First-principles data

According to DFT-r2SCAN, a Ge dangling bond (Ge_3≡Ge•) with added F near the Al$_2$O$_3$/Ge(001) interface (0.3 Å into the Ge from interface 1, the upper (001) face of Ge against Al2O3) (remark: one site in one model; includes a wider rearrangement of the stack; the site was built around H, so may be tight; a lower structure may be missing; the passivant also bonds to other atoms; not checked against measurements) has a dissociation energy to release a free F atom with the Fermi level at the VBM of Ge (positive if bound) of 4.08 eV, a F detachment energy to a free atom (electron chemical potential at Ge midgap, positive if bound) of 4.21 eV and an energy required to remove F as a free atom with E$_F$ at the bottom of the Ge conduction band of 4.35 eV.
At the r2SCAN+rVV10 level, the etch reaction InF3(s) + HBr(g) → InF2Br(g) + HF(g) of InF$_3$ (bulk) (space group R-3c) shows a total reaction energy per atom removed of 2.78 eV.
According to RPBE//r2SCAN+rVV10, the reaction EtOH → OEt* + H* (by O-H scission; EtOH = ethanol) on bare C54-TiSi2(001) (1.57 nm² cell) (remark: not checked against measurements; other bonds change too; the slab has a lower form) has a ΔE$_{rxn}$ (separated reactants → adsorbed products) of -1.20 eV.
At the HSE06 on r2SCAN geometries level, the double-layer Shockley stacking fault (6,2) on the (0001) basal plane of carborundum (space group P6$_3$mc, #186) (4H polytype, Zhdanov numbers counted towards the Si face, under 2% compressive biaxial strain in the plane) shows an electron potential energy discontinuity at the fault, positive if higher on the cation-face side of -0.218 eV.
At the r2SCAN+rVV10 level, Ru single atom + 2 V_S (adjacent, both top layer) in free-standing 1H-WS$_2$ monolayer (remark: not checked against measurements; assumes that the spin changes freely) shows a ΔE‡ for downward passage through the sheet, relative to the landing site on the upper face of 3.65 eV and a penetration barrier from below, relative to the landing site of 1.26 eV.
At the HSE06 on r2SCAN+rVV10 geometries level, wurtzite Al$_{0.67}$Sc$_{0.33}$N alloyed with La at 8.33% of the cation sites ((0001) film at -1% biaxial strain, one quasi-random Al28Sc16La4N48 cell, lowest unconstrained path found for polarization reversal in 48 formula units) (remark: not checked against measurements) shows an activation barrier for ferroelectric switching of 56.7 meV per formula unit.
According to DFT-HSE06, Cu$_\text{Mo}$ in 3R-molybdenum(IV) sulfide (with the pure elements as reservoirs) (remark: a hybrid suits this metal reservoir poorly; not checked against measurements) has a defect formation energy at mid-gap of 6.02 eV, a stable charge state q at midgap E$_F$ of -1 e, a formation energy at the VBM for charge state 0 of 6.41 eV, a formation energy at the VBM for charge state -1 of 6.69 eV and a formation energy at the VBM for charge state -2 of 7.60 eV.
According to DFT-r2SCAN, the Σ5 (670)_1/(9-20)_2 ATGB (rotation axis [001]) in FCC Ir has a distance from the center of the largest interstitial hole to the nearest nucleus of 2.24 Å.
According to r2SCAN ΔSCF on r2SCAN+rVV10 geometries, a Si atom (in F3Si; bonded to 3 F, and to O of the surface) of reacted SiF4 (split into F3Si (on Hf and O) and F (on Hf)) on clean (-111) face of HfO$_2$ in the monoclinic phase (coverage 0.76 per nm²) (remark: not checked against measurements; other products may be lower) has a ΔBE(Si 2p3/2) vs. gas-phase SiF$_4$ (reference Si bonded to 4 F) of -2.17 eV, a Si 2p3/2 binding-energy shift excluding final-state relaxation, relative to Si coordinated to 4 F in gaseous SiF$_4$ of -0.37 eV and a Si 2p3/2 BE shift due to final-state effects, referenced to Si with 4 bonded F neighbors in SiF$_4$ vapor of -1.80 eV.
At the a collision-limit estimate on ωB97M-V//PBE0-D3(BJ) level, the gas-phase reaction RuI2 → RuI + I (remark: not checked against measurements; unsure, as CCSD(T) disagrees; spin-orbit coupling is treated only roughly) shows a log10 of an upper bound on the high-pressure rate constant in s⁻¹ at 200 °C of -9.8, a log10 of an upper bound on the high-pressure rate constant in s⁻¹ at 300 °C of -5.2 and a log10 of an upper bound on the high-pressure rate constant in s⁻¹ at 400 °C of -2.0.
According to r2SCAN+rVV10, gallium-doped ZrO$_2$, monoclinic P21/c polymorph, 6.25% cation-site substitution, 1.56% of O sites vacant as compensation (clamped to the polar phase's (001) plane at +3% biaxial strain, in its own lowest orientation, one quasi-random Zr30Ga2O63 cell) has a volume per cation site of 35.50 Å^3 and an in-plane film stress, averaged over the two in-plane directions (tensile > 0) of 3.9 GPa.
At the HSE06-D3(BJ)//r2SCAN+rVV10 level, the etch step (*O)SiF3 + HF(g) → *OH + SiF4(g) (HF breaking the last Si-O back bond; once the site has reacted with 1 HF) on α-quartz SiO$_2$(0001) with 9.7 Q2 silanols (OH groups) per nm² (1.44 nm² cell) (remark: r2SCAN+rVV10 missed its lab check on barriers; a higher saddle may lie on the way) shows an activation energy E$_a$, referenced to the adsorbed state of 1.52 eV, an E$_{TS}$ − E$_{separated}$ reactants of 1.04 eV and a reverse barrier height referenced to the adsorbed products of 1.50 eV.
At the r2SCAN+rVV10 level, the reaction Al(CH3)3(g) → Al(CH3)2* + CH3* (dissociative adsorption; Al(CH3)2 goes to the P atom and CH3 to the In atom) at two bonded surface atoms (bare In and bare P) on clean InP(110) (1.47 nm² cell) (remark: so low a frequency is only rough) shows a lower limit of the transition-state imaginary vibrational frequency of 60 cm-1.
At the r2SCAN+rVV10//rev-vdW-DF2 level, the elementary step CH$_3$CHCH* + * → CH$_2$CHCH* + H* on tetragonal MoSi$_2$(112) with Si termination (remark: not checked against measurements) shows a ΔE$_{rxn}$ (species adsorbed separately) of -0.49 eV.
According to r2SCAN with HSE06 band edges, Ni$_\text{Al}$ in YAl$_3$N$_4$ (space group Cm, #8) (an ordered alloy, on the 2a site with 4 N neighbours at a mean 1.96 Å) (remark: less sure for a partly filled d or f shell; the host's gap may be too narrow; this method missed its lab check) has a (3+/0) CTL above the VBM of 0.74 eV, a (3+/0) CTL below the CBM of 2.97 eV, a (0/-) CTL above the VBM of 1.52 eV, a (0/-) CTL below the CBM of 2.19 eV, a (-/2-) CTL above the VBM of 2.79 eV and a (-/2-) CTL below the CBM of 0.92 eV.
At the DFT-r2SCAN level, F$_\text{O}$ in tetragonal lead titanium oxide (space group P4mm, #99) (on the 1b site with 1 Ti neighbours at a mean 1.76 Å) shows a minimum F–Ti interatomic distance in charge state 0 of 2.02 Å and an off-centre displacement of the F atom at charge 0 of 0.07 Å.
At the r2SCAN+rVV10 level, t-HfO$_2$:Be (P42/nmc) with 6.25% Be on the cation sublattice and 3.12% charge-compensating V_O on the O sublattice (stress-free, one quasi-random Hf30Be2O62 cell) (remark: not checked against measurements; the tetragonal cell is distorted, and is tetragonal only on average) shows a VRH bulk modulus of 206 GPa and an arithmetic mean of the Voigt and Reuss shear moduli of 75 GPa.
At the DFT (LDA) level, an antiparallel bilayer of SnS2 on GaS midway between AbbA BaC and AbbA CbA stacking (sites lettered from the bottom, anions in capitals, strained to a common lattice) (remark: not checked against measurements) shows an E$_{rel}$ (reference stacking: AbbA BaC) of 14.99 meV per unit cell, an interlayer gap Δz between the interfacial atomic planes of 3.064 Å and a potential step ΔV (upper minus lower vacuum) of -48.2 mV.
At the r2SCAN+rVV10//rev-vdW-DF2 level, O atom transfer from adsorbed HCO to the Al-terminated Al$_3$Ti(110) surface, leaving CH* (remark: not checked against measurements) shows a ΔE$_{rxn}$ (species adsorbed separately) of -2.11 eV.
At the RPBE//rev-vdW-DF2 level, the reaction Ti(NH2)F4* → TiF4* + NH2* on N/Ti-terminated TiN(100) (remark: this method puts whole depositions too far uphill) shows a ΔE$_{rxn}$ (species adsorbed separately) of 0.49 eV.
According to r2SCAN on r2SCAN+rVV10 geometries, a surface Ni atom (bonded to 6 Al and 4 Ni, and to Cl of the adsorbate; 0.1 Å below the adsorbate-free surface's top heavy atom) beside reacted SiMe2Cl2 (split into C2H6ClSi (on Al and Ni) and Cl (on Al and Ni)) on pristine NiAl(110) (coverage 1.08 per nm²) (remark: other products may be lower) has a Ni Bader charge (ground state) of -1.34 e and a Bader charge on core-ionised Ni, counting the hole's positive charge of -0.59 e.
According to DFT-r2SCAN, an H atom (neighbours Zn at 1.99 Å (which has 4 O), In at 2.21 Å (4 O); nearest O at 2.35 and 2.38 Å) with the most spin in its sphere at interstitial H (charge 0; as H on metal; nearest metals Zn at 2.0 Å, In at 2.2 Å, Zn at 2.6 Å, In at 2.8 Å and In at 3.1 Å) in In-Ga-Zn oxide (amorphous, 4:1:1 metal atomic ratio) (remark: a learned potential made the glass; the structure isn't a minimum in HSE06; this form is never the stable one in HSE06) has an atomic s spin population ρ$_s$ in the PAW sphere of 0.276 electrons.
According to DD-PBE0 on r2SCAN geometries, an extra La atom in hydrogenated amorphous silicon carbonitride (SiCN:H) with 39% H (charge +3, Fermi level at mid-gap, mean over cells' lowest sites) (remark: not checked against measurements; the glass is a bond-switching model; the glass settled further in some cells) has a formation energy with μ_La set to the energy of an isolated La atom of -2.13 eV.
According to harmonic transition-state theory on r2SCAN+rVV10//rev-vdW-DF2, the reaction Rh(Me-amd)(CO)2* + H* → Rh(CO)2* + HMe-amd* on Rh(111) (HMe-amd: N,N'-dimethylacetamidine, Me-amd: N,N'-dimethylacetamidinate) (remark: the same calculation in rev-vdW-DF2 missed its lab check on barriers; DFT didn't follow the whole path; the slab's lower magnetic state isn't used) has a log10 of the site-normalized forward rate constant in s⁻¹ at unit coverages, 200 °C of 3.0, a log10 of the site-normalized forward rate constant in s⁻¹ at unit coverages, 300 °C of 4.8, a log10 of the site-normalized forward rate constant in s⁻¹ at unit coverages, 400 °C of 6.1 and a 300 °C reverse rate constant per site at unit coverages, log10(k/s⁻¹) of 7.2.
According to r2SCAN-D4/SMD//B3LYP-D4, Hf-N bond breaking by aqueous HCl etchant on surface-oxidized Hf nitride (surface cluster model Hf(OH)$_3$-NH$_2$) (3 further explicit waters, etchant at 1 mol/L, its parts already together, a path on which the metal first binds the new group) (remark: this method missed its lab check; includes the metal's uptake of water; the metal may hold too few waters) has a Gibbs free energy of the reactant complex relative to the separated reactants at 25 °C of -156.5 kJ mol⁻¹, an activation free energy from the separated reactants to the first transition state (Hf–Cl bond formation) at 25 °C of -115.3 kJ mol⁻¹, a G$_{rel}$ of the intermediate after coordination of a new non-water ligand to the metal and before bond cleavage (25 °C, reference: separated reactants) of -152.3 kJ mol⁻¹, a ΔG$_{TS2}$ (Hf-N breaking + H transfer, T = 25 °C, relative to the free reactants) of -96.4 kJ mol⁻¹ and a ΔG(separated reactants → product complex) at 25 °C of -153.7 kJ mol⁻¹.
At the r2SCAN+rVV10 level, wurtzite Ga0.75Sc0.25N with B on 16.7% of the cation sites (stress-free, one quasi-random Ga28Sc12B8N48 cell) shows an average Born dynamical charge of N transverse to the c axis of -2.75 e and a mean c-axis Born effective charge of N of -2.86 e.
According to PBEsol ΔSCF on r2SCAN+rVV10 geometries, a surface Si atom (bonded to 3 N, and to Cl of the adsorbate; 0.2 Å below the adsorbate-free surface's top heavy atom) beside reacted AlMe2Cl (split into Al (on N), 2 × CH3 (on Si) and Cl (on Si)) on bare (0001)-oriented β-Si$_3$N$_4$ surface (coverage 0.67 per nm²) (remark: its lab check passed, but had no case like this; the surface is metastable, as it has a lower form; other products may be lower) has a Si 2p3/2 core-electron binding energy (CEBE) from the adsorbate-free substrate's vacuum level on a scale anchored to one measured line of 107.69 eV and a Si 2p3/2 relative binding energy (substrate line set to zero) of 0.96 eV.
At the DFT-HSE06 level, In-deficient site (V_In) with added H close to the a-Al$_2$O$_3$/a-In$_3$GaZn$_2$O$_8$ interface (2.3 Å into the amorphous In3GaZn2O8 from interface 1) (remark: one site in one model; includes a wider rearrangement of the stack; the passivant doesn't stay bonded at the defect; its depth differs with its charge; not checked against measurements) shows a hydrogen binding energy (positive when bound, relative to the free atom) for E$_F$ at the top of the valence band of amorphous In$_3$GaZn$_2$O$_8$ of 4.86 eV.
According to HSE06 on r2SCAN geometries, an O atom (bonded to 3 Ga; 3.96 Å from the defect) at interstitial H (charge -1; as a hydroxyl; nearest metals Ga at 2.5 Å, Ga at 2.5 Å, Ga at 2.7 Å, Ga at 3.0 Å and Ga at 3.1 Å) in amorphous In-Ga oxide (In:Ga = 1:5) (remark: such values missed their lab check; a learned potential made the glass; metals trap two of the electrons, and in HSE06 such forms are almost never as stable as charge +1; includes a lasting rearrangement of the glass) has a C_Q (e²qQ/h) of ¹⁷O of 6.77 MHz.
At the rev-vdW-DF2//r2SCAN+rVV10 level, the reaction Ge-H* + BCl3 → Ge-Cl* + BHCl2 on Si0.5Ge0.5(100)-(2×1), with one H on each dimer atom (1.22 nm² cell) (remark: r2SCAN+rVV10 missed its lab check on barriers; one random arrangement of the alloy) shows an activation energy E$_a$ referenced to the adsorbed state of 0.38 eV and an energy of the transition state with respect to the separated reactants of 0.11 eV.
At the DFT-HSE06 level, F on O's site next to N on O's site in MgO (space group Fm-3m) (in its lowest form at each charge) (remark: the supercell may bias an open shell's anisotropy; not checked against measurements) shows a formation energy relative to the unstrained crystal at -1.5% hydrostatic volume strain, charge +1, Fermi energy at the valence band edge of 79 meV, a formation energy relative to the unstrained crystal at +1.5% hydrostatic volume strain, charge +1, Fermi energy at the valence band edge of -79 meV, a formation energy shift for q = +1 at E$_F$ = E$_V$ under -2% in-plane biaxial strain on (001), energetically preferred orientation of 174 meV, a formation energy shift for q = +1 at E$_F$ = E$_V$ under +2% in-plane biaxial strain on (001), energetically preferred orientation of -129 meV, a strain-induced shift in formation energy for the lowest-energy defect orientation, uniaxial stress along [110], -1% strain, q = +1, E$_F$ = E$_{VBM}$ of 40 meV and a strain-induced shift in formation energy for the lowest-energy defect orientation, uniaxial stress along [110], +1% strain, q = +1, E$_F$ = E$_{VBM}$ of -17 meV.
At the HSE06 on r2SCAN geometries level, an O atom (bonded to 2 In and 2 Zn; 3.12 Å from the defect) at interstitial H (charge -1; as H on metal; nearest metals In at 1.8 Å, In at 2.3 Å, Zn at 2.4 Å, Zn at 3.0 Å and Zn at 3.1 Å) in amorphous In-Ga-Zn oxide (In:Ga:Zn = 2:1:1) (remark: such values missed their lab check; a learned potential made the glass; usually not the lowest form at this charge) shows a C_Q (e²qQ/h) of ¹⁷O of -3.51 MHz.